CeBi₆O₁₂(111) surface (space group P1) / DFT-r2SCAN / surface energy γ: 0.59 J/m^2
brownmillerite Sr₂Fe₂O₅(001) surface (space group Ima2) / DFT-r2SCAN (remark: may be polar) / surface energy γ: 1.21 J/m^2
Ba2Y2Sc2HfRu2As2O8 (space group I4/mmm), (001) surface / DFT (LDA) / surface energy γ: 0.94 J/m^2
Mg₃SiN(100) surface (space group Pm3̄m) / DFT-PBEsol / surface energy γ: 0.97 J/m^2
Mg₂ZnSe₆(010) surface (space group P2₁/c) / r2SCAN+rVV10 / surface energy γ: 0.49 J/m^2
Ag₃PS₄(110) surface (space group I4̄2m) / DFT-r2SCAN / surface energy γ: 0.31 J/m^2
Au₃Hg(111) surface (space group Pm3̄m) / DFT-PBEsol / surface energy γ: 0.77 J/m^2
Sr3AgHBrF3 (space group Imm2), (017) surface / DFT-r2SCAN (remark: may be polar) / surface energy γ: 0.42 J/m^2